We ran r2SCAN on Ba3NAs [Pm-3m] (+1% uniaxial strain along [111]) and found that its lowest zone-centre optic mode frequency (negative when imaginary) is -193.3 cm⁻¹.
We ran PW91 on hexagonal NiTe and found that its lowest zone-centre optic mode frequency (negative when imaginary) is 109.5 cm⁻¹.
We ran PBEsol on a 2D sheet of YLuCl6 (under an in-plane biaxial strain of +3%) and found that its lowest zone-centre optic mode frequency (negative when imaginary) is 49.65 cm⁻¹.
When PbSiP2 [P3m1] (8 GPa) is calculated with PBE+D3(BJ), the lowest zone-centre optic mode frequency (negative when imaginary) is -35.69 cm⁻¹.